DFT results

alpha-Ti, substitutional Mo (MoTi), sublattice concentration 1/36 by AM05 => density of states within about 0.4 eV of the Fermi level 1.318 states/eV per atom
L12 PtAu3 (#221), Ni-for-Pt substitution (NiPt), sublattice concentration 1/8 by DFT (PBEsol) (remark: doubtful) => density of states within about 0.4 eV of the Fermi level 0.493 states/eV per atom
W3MoN4 (Cm) by DFT (PBE) => density of states within about 0.4 eV of the Fermi level 0.539 states/eV per atom
Mo1 S3 Ta1 Te1 (#156), neutral S vacancy defect (VS) (site 1 of 3), periodic cell with 24 atoms by PBE+D3(BJ) => density of states within about 0.4 eV of the Fermi level 0.593 states/eV per atom
Ge1 Si1 Ta1 (#107) by DFT (PBE) => density of states within about 0.4 eV of the Fermi level 0.276 states/eV per atom
Au4 Bi1 Ga2 Sb1 Sn4 (#111) by RPBE+SOC (remark: doubtful) => density of states within about 0.4 eV of the Fermi level 0.498 states/eV per atom
Be2GaTi3 (P-3m1), neutral Ga-on-Be antisite, 36-atom cell by DFT (PBEsol) => density of states within about 0.4 eV of the Fermi level 0.720 states/eV per atom
Ga4 Ti5 (#193) by DFT (PBEsol) => density of states within about 0.4 eV of the Fermi level 1.055 states/eV per atom
Mo2 Nb1 S8 W1 (#187) by GFN1-xTB (tight binding) => density of states within about 0.4 eV of the Fermi level 0.249 states/eV per atom, shear modulus (Hill average) 21.71 GPa, Young's modulus (Hill average) 57.70 GPa, elastic constant C11 153.7 GPa, elastic constant C12 40.50 GPa, elastic constant C13 13.09 GPa
Ag3 Pd1 (#221) by DFT (PBE) => density of states within about 0.4 eV of the Fermi level 0.286 states/eV per atom
TiMoSe4 (P-6m2), In substituting for Mo, 1 in 4 by GFN1-xTB (tight binding) (remark: doubtful: it relaxed to a cell whose proportions differ from the given one's by over 8%) => density of states within about 0.4 eV of the Fermi level 0.973 states/eV per atom
N1 W1 (#194), Sb-for-W substitution (SbW) (site 2 of 2), sublattice concentration 1/16 by r2SCAN meta-GGA => density of states within about 0.4 eV of the Fermi level 0.331 states/eV per atom
Ag6 In1 Sn1 (#25), neutral In-on-Ag antisite (InAg) (site 1 of 4), periodic cell with 32 atoms by r²SCAN+D3(BJ)-ATM => density of states within about 0.4 eV of the Fermi level 0.307 states/eV per atom
Ni2CuAg3 (Amm2) by r²SCAN+rVV10 (remark: doubtful) => density of states within about 0.4 eV of the Fermi level 0.712 states/eV per atom
CaN2 (I4/mmm) by DFT (PBEsol) => density of states within about 0.4 eV of the Fermi level 0.445 states/eV per atom
Pd1 Pt1 Si2 (#11), Ge-for-Si substitution (GeSi) (site 1 of 2), 12.5% Ge doping by DFT (PBEsol) => density of states within about 0.4 eV of the Fermi level 0.254 states/eV per atom
Nb1 O6 Pb2 Ti1 (#123) by DFT-LDA => density of states within about 0.4 eV of the Fermi level 0.240 states/eV per atom
Se4 Sn1 W1 (#74) by optB88-vdW => density of states within about 0.4 eV of the Fermi level 0.435 states/eV per atom
Co3 Ni1 Si8 (#65), Au-for-Co substitution (AuCo) (site 1 of 2), sublattice concentration 1/6 by r2SCAN meta-GGA => density of states within about 0.4 eV of the Fermi level 0.181 states/eV per atom
WGe2 (I4/mmm), Ta substituting for W, 11.1% Ta by WC => density of states within about 0.4 eV of the Fermi level 0.311 states/eV per atom
Co1 Fe1 Ge1 V1 (#216) by WC => density of states within about 0.4 eV of the Fermi level 0.723 states/eV per atom, largest spin moment on one atom 1.022 μB
C2 V1 W1 (#25), Cr-for-vanadium substitution (Cr_V), 25% Cr doping by PW91 (remark: doubtful) => density of states within about 0.4 eV of the Fermi level 0.524 states/eV per atom
SrCuNiAs2 (F222) by DFT (PBE) => density of states within about 0.4 eV of the Fermi level 0.465 states/eV per atom, energy of mixing from SrNi2As2 and SrCu2As2 in the I4/mmm structure 9.912 meV/atom
NbSSe (P3m1), neutral S vacancy (site 1 of 4), 36-atom cell by PBE+D3(BJ) (remark: doubtful) => density of states within about 0.4 eV of the Fermi level 0.676 states/eV per atom
In2GaTe2Se (P3m1) by r²SCAN+rVV10 => density of states within about 0.4 eV of the Fermi level 0.378 states/eV per atom
C1 Hf1 N2 Ti2 (#44), Zr-for-Ti substitution (ZrTi) (site 2 of 2), sublattice concentration 1/10 by r2SCAN meta-GGA => density of states within about 0.4 eV of the Fermi level 0.331 states/eV per atom
Ag5 Cu1 Sn2 (#25), neutral Sn vacancy defect (VSn) (site 1 of 2), periodic cell with 32 atoms by DFT (PBE) => density of states within about 0.4 eV of the Fermi level 0.304 states/eV per atom
Bi2 O6 Sc1 Ti1 (#146) by r2SCAN meta-GGA => density of states within about 0.4 eV of the Fermi level 0.229 states/eV per atom
H1 Ti1 (#225) by DFT (PBEsol) => density of states within about 0.4 eV of the Fermi level 0.861 states/eV per atom
Al3 Mg5 (#38) by r2SCAN meta-GGA => density of states within about 0.4 eV of the Fermi level 0.407 states/eV per atom
Ga1 Hf2 Sb3 (#115), neutral Sb vacancy defect (VSb) (8-fold site), periodic cell with 24 atoms by DFT (PBE) => density of states within about 0.4 eV of the Fermi level 0.431 states/eV per atom
C1 N2 Nb1 Ta2 (#1), neutral Ta vacancy defect (VTa) (3-fold site), periodic cell with 36 atoms by DFT (PBEsol) => density of states within about 0.4 eV of the Fermi level 0.287 states/eV per atom